First-principles data

ordered Ba$_{0.5}$Sr$_{4}$Ca$_{0.5}$Si$_{2}$Se$_{4}$ in P2$_{1}$/m, no. 11 | DFT-r2SCAN | volume per atom 30 Å^3/atom
Ga38As33 in P-4m2, (001) surface | DFT-r2SCAN (remark: on the second side of (001), next to Ga) | r2SCAN final-state (FS) energy of H$_{2}$ split into neighbouring adsorbates -0.47 eV
MgHg2Cd8TcS12 in P1 | r2SCAN+rVV10 | maximum local magnetic moment 3.21 μ_B | saturation magnetic polarisation J$_{s}$ 0.00 T | energy advantage of parallel spin alignment over the best alternative arrangement -4 meV per magnetic atom
HfV$_{2}$O$_{7}$ in Pa-3, no. 205, element: O | DFT-r2SCAN | surface oxygen vacancy formation energy 3.50 eV
In$_{6}$Se$_{7}$ in P2$_{1}$/m, no. 11 | the study of doping limits (r2SCAN+rVV10, against HSE06's band edges) | n-type dopability limit below the conduction-band minimum (CBM) 0.28 eV | p-type pinning level E$_{pin}$ − E$_{VBM}$ -0.15 eV
Lu4HfS8 in C2/m | r2SCAN+D4 | net spin moment 0.0 μB per atom
ScFe$_{2}$Si$_{2}$(001) slab in I4/mmm, no. 139 | DFT-r2SCAN | work function φ 3.3 eV
Ba$_{3}$Ir$_{2}$O$_{9}$ in R-3c, no. 167 | DFT-r2SCAN | elongation of the Wulff shape 1 | flatness of the Wulff polyhedron 1.26 | Wulff area fraction of the main facet family 65 % | mean surface energy of the equilibrium morphology 0.56 J/m^2 | 5 nm particle formation energy -1.843 eV atom⁻¹ | sphericity of the equilibrium crystal shape 0.89